Relaxed structures from a DFT study of one impact of a neutral 25 eV Ar atom on β-Si3N4(0001) with 6.0 Si-H and 6.0 NH per nm²; incident along the normal, on a line that passes 0.10 Å from H 0.6 Å above the top and 0.53 Å from N 0.2 Å below the top

They can include metastable forms, forms that only their symmetry keeps from distorting, and reference structures, such as a clean host or a free molecule. Many lattices were held, and may come from another functional. Learned potentials proposed many of the starting structures, and made any amorphous part.

A slab (36 H, 60 N and 45 Si atoms), relaxed in PBEsol with the first 60 atoms held:
141
Lattice="-6.5791 11.3953 0 -13.1581 0 0 0 0 22.2" pbc="T T F"
H -2.251 0.976 2
H -6.299 1.361 2
H -11.187 1.461 2
H -8.83 4.775 2
H -12.878 5.159 2
H -4.608 5.26 2
H -15.409 8.573 2
H -6.299 8.957 2
H -11.187 9.058 2
H -8.612 1.866 2.36
H -13.816 2.727 2.36
H -3.89 3.005 2.359
H -15.191 5.664 2.36
H -7.236 6.525 2.36
H -10.469 6.803 2.359
H -8.612 9.463 2.36
H -13.816 10.323 2.36
H -17.048 10.602 2.359
N -4.386 0 3.197
Si -2.672 0.212 3.197
Si -5.427 1.379 3.197
Si -11.638 2.207 3.197
N -13.362 2.392 3.197
N -8.549 2.426 3.197
N -4.406 2.779 3.197
N -10.965 3.798 3.197
Si -9.251 4.011 3.197
Si -12.006 5.177 3.197
Si -5.059 6.006 3.197
N -15.128 6.225 3.197
N -6.782 6.191 3.197
N -10.985 6.577 3.197
N -4.386 7.597 3.197
Si -15.83 7.809 3.197
Si -5.427 8.975 3.197
Si -11.638 9.804 3.197
N -13.362 9.989 3.197
N -8.549 10.023 3.197
N -17.564 10.375 3.197
N -8.772 0 4.649
N -2.173 1.02 4.649
N -11.188 1.372 4.649
N -6.376 1.406 4.649
Si -8.099 1.591 4.649
Si -14.31 2.42 4.649
Si -3.908 3.586 4.649
N -2.193 3.799 4.649
N -8.752 4.818 4.649
N -12.955 5.205 4.649
N -4.609 5.171 4.649
Si -14.678 5.389 4.649
Si -7.731 6.218 4.649
Si -10.487 7.384 4.649
N -8.772 7.597 4.649
N -15.331 8.617 4.649
N -11.188 8.969 4.649
N -6.376 9.003 4.649
Si -8.099 9.188 4.649
Si -14.31 10.017 4.649
Si -17.066 11.183 4.649
N -4.387 0 6.125
Si -2.669 0.207 6.103
Si -5.425 1.384 6.104
Si -11.644 2.208 6.103
N -13.375 2.394 6.111
N -8.544 2.414 6.111
N -4.397 2.789 6.111
N -10.965 3.799 6.125
Si -9.247 4.006 6.104
Si -12.003 5.182 6.103
Si -5.065 6.006 6.104
N -15.123 6.212 6.111
N -6.796 6.193 6.111
N -10.976 6.587 6.111
N -4.386 7.597 6.125
Si -15.827 7.804 6.103
Si -5.424 8.98 6.103
Si -11.644 9.805 6.103
N -13.375 9.991 6.111
N -8.545 10.01 6.111
N -17.555 10.386 6.111
N -2.192 1.025 7.548
N -11.174 1.386 7.548
N -6.371 1.388 7.549
N -8.77 4.824 7.549
N -12.95 5.187 7.548
N -4.596 5.184 7.549
N -15.35 8.622 7.548
N -11.175 8.983 7.548
N -6.371 8.985 7.548
Si -8.092 1.597 7.586
Si -14.309 2.411 7.585
Si -3.917 3.589 7.586
Si -14.67 5.395 7.585
Si -7.729 6.209 7.586
Si -10.496 7.388 7.585
Si -8.092 9.193 7.585
Si -14.309 10.007 7.585
Si -17.074 11.187 7.585
N -8.772 0 7.711
N -2.193 3.799 7.711
N -8.772 7.597 7.711
Si -2.681 0.268 9.033
Si -5.472 1.343 9.034
Si -11.586 2.188 9.033
N -13.299 2.36 8.982
N -8.553 2.497 8.982
N -4.465 2.74 8.982
Si -9.26 4.067 9.034
Si -12.05 5.142 9.034
Si -5.006 5.986 9.034
N -6.719 6.16 8.982
N -15.132 6.294 8.982
N -11.044 6.539 8.982
Si -15.838 7.865 9.034
Si -5.471 8.94 9.033
Si -11.587 9.784 9.034
N -13.299 9.958 8.982
N -8.553 10.093 8.982
N -17.623 10.338 8.982
N -4.386 0 9.201
N -10.965 3.799 9.201
N -4.386 7.597 9.201
H -8.611 1.923 9.832
H -13.768 2.694 9.832
H -3.943 2.98 9.833
H -15.187 5.721 9.832
H -7.187 6.498 9.832
H -10.519 6.778 9.832
H -8.612 9.519 9.831
H -13.768 10.295 9.832
H -17.099 10.576 9.832
H -2.196 1.072 10.198
H -11.132 1.365 10.198
H -6.411 1.361 10.198
H -8.775 4.872 10.198
H -12.99 5.16 10.198
H -4.552 5.164 10.198
H -15.352 8.669 10.198
H -11.132 8.962 10.197
H -6.41 8.958 10.198

A slab (36 H, 60 N and 45 Si atoms), relaxed in RPBE with the first 60 atoms held:
141
Lattice="-6.5791 11.3953 0 -13.1581 0 0 0 0 22.2" pbc="T T F"
H -2.251 0.976 2
H -6.299 1.361 2
H -11.187 1.461 2
H -8.83 4.775 2
H -12.878 5.159 2
H -4.608 5.26 2
H -15.409 8.573 2
H -6.299 8.957 2
H -11.187 9.058 2
H -8.612 1.866 2.36
H -13.816 2.727 2.36
H -3.89 3.005 2.359
H -15.191 5.664 2.36
H -7.236 6.525 2.36
H -10.469 6.803 2.359
H -8.612 9.463 2.36
H -13.816 10.323 2.36
H -17.048 10.602 2.359
N -4.386 0 3.197
Si -2.672 0.212 3.197
Si -5.427 1.379 3.197
Si -11.638 2.207 3.197
N -13.362 2.392 3.197
N -8.549 2.426 3.197
N -4.406 2.779 3.197
N -10.965 3.798 3.197
Si -9.251 4.011 3.197
Si -12.006 5.177 3.197
Si -5.059 6.006 3.197
N -15.128 6.225 3.197
N -6.782 6.191 3.197
N -10.985 6.577 3.197
N -4.386 7.597 3.197
Si -15.83 7.809 3.197
Si -5.427 8.975 3.197
Si -11.638 9.804 3.197
N -13.362 9.989 3.197
N -8.549 10.023 3.197
N -17.564 10.375 3.197
N -8.772 0 4.649
N -2.173 1.02 4.649
N -11.188 1.372 4.649
N -6.376 1.406 4.649
Si -8.099 1.591 4.649
Si -14.31 2.42 4.649
Si -3.908 3.586 4.649
N -2.193 3.799 4.649
N -8.752 4.818 4.649
N -12.955 5.205 4.649
N -4.609 5.171 4.649
Si -14.678 5.389 4.649
Si -7.731 6.218 4.649
Si -10.487 7.384 4.649
N -8.772 7.597 4.649
N -15.331 8.617 4.649
N -11.188 8.969 4.649
N -6.376 9.003 4.649
Si -8.099 9.188 4.649
Si -14.31 10.017 4.649
Si -17.066 11.183 4.649
N -4.387 0 6.146
Si -2.663 0.208 6.127
Si -5.428 1.389 6.127
Si -11.647 2.203 6.127
N -13.383 2.383 6.133
N -8.53 2.412 6.133
N -4.403 2.802 6.133
N -10.965 3.799 6.146
Si -9.241 4.006 6.127
Si -12.006 5.187 6.126
Si -5.068 6 6.127
N -15.109 6.21 6.133
N -6.804 6.181 6.133
N -10.982 6.601 6.133
N -4.386 7.596 6.146
Si -15.821 7.804 6.126
Si -5.427 8.985 6.127
Si -11.647 9.8 6.126
N -13.384 9.98 6.133
N -8.53 10.009 6.133
N -17.561 10.399 6.133
N -2.194 1.012 7.595
N -11.184 1.395 7.595
N -6.359 1.392 7.595
Si -8.085 1.601 7.627
Si -14.309 2.402 7.626
Si -3.923 3.593 7.627
N -8.772 4.811 7.595
N -12.938 5.19 7.595
N -4.606 5.192 7.596
Si -14.663 5.398 7.626
Si -7.729 6.202 7.627
Si -10.502 7.393 7.626
N -15.352 8.609 7.595
N -11.185 8.991 7.595
N -6.359 8.989 7.595
Si -8.084 9.198 7.626
Si -14.31 10 7.626
Si -17.082 11.191 7.626
N -8.773 0 7.752
N -2.193 3.798 7.751
N -8.772 7.597 7.752
N -13.312 2.343 9.048
N -8.531 2.494 9.048
N -4.474 2.761 9.048
N -6.733 6.142 9.048
N -15.11 6.291 9.047
N -11.053 6.56 9.047
N -13.313 9.94 9.048
N -8.531 10.09 9.048
N -17.632 10.358 9.048
Si -2.674 0.264 9.105
Si -5.472 1.351 9.105
Si -11.592 2.184 9.105
Si -9.252 4.064 9.105
Si -12.05 5.15 9.103
Si -5.013 5.982 9.104
Si -15.831 7.861 9.104
Si -5.471 8.948 9.105
Si -11.593 9.78 9.104
N -4.387 0 9.292
N -10.965 3.799 9.292
N -4.386 7.597 9.292
H -8.613 1.909 9.884
H -13.778 2.703 9.884
H -3.93 2.985 9.885
H -15.19 5.708 9.884
H -7.198 6.507 9.884
H -10.507 6.782 9.884
H -8.614 9.505 9.883
H -13.778 10.303 9.883
H -17.086 10.58 9.884
H -2.195 1.067 10.267
H -11.137 1.368 10.267
H -6.406 1.364 10.267
H -8.774 4.866 10.267
H -12.984 5.163 10.266
H -4.557 5.167 10.267
H -15.353 8.663 10.266
H -11.137 8.965 10.266
H -6.406 8.961 10.267
